Calculated properties

Compound & Symmetry & experimental value & Theory & Shear modulus [GPa] & Young's modulus [GPa] \\
\hline
Cs2MgTe2 & Ibam & - & r2SCAN+rVV10 & 5 & 13 \\
Mn$_{4}$Rh$_{3}$Ga$_{2}$ & P-1 & - & r²SCAN & 61 & 160 \\
Ca5Rh & Pnma & - & r²SCAN & 14 & 35 \\
B2 LaAg & - & - & r²SCAN & 18 & 48 \\
ThFe$_{2}$SiC & Cmcm & - & PBEsol & 94 & 243 \\
Os$_{5}$ZnGe$_{4}$ & P4/mmm & - & r²SCAN & 49 & 138 \\
Ni$_2$Si$_2$Tm & I4/mmm & - & r²SCAN & 77 & 198 \\
spinel CoGa$_{2}$O$_{4}$ & - & - & r2SCAN+U+rVV10 & 81 & 213 \\
Sc$_{6}$Rh$_{5}$ & Immm & - & r²SCAN & 49 & 130 \\
Pt$_{5}$S$_{4}$ & P2$_{1}$/c & - & r2SCAN+rVV10 & 69 & 182 \\
Rb2AgVSe4 & Fddd & - & r2SCAN+rVV10 & 8 & 22 \\
CuV$_{2}$O$_{6}$ & P-1 & - & r2SCAN+U & 30 & 73 \\
FeSi$_{2}$ & P4/mmm & FeSi2 (Cmce): Young's modulus = 205 GPa & r²SCAN & 140 & 340 \\
F$_{48}$Pb$_7$Rb$_{24}$Ru & P$\bar{1}$ & - & r²SCAN & 11 & 28 \\
Hf$_{2}$ZrN & R-3m & - & r²SCAN & 78 & 198 \\
ordered CaSe$_{0.5}$S$_{0.5}$ & I-42d & - & r2SCAN+rVV10 & 6 & 17 \\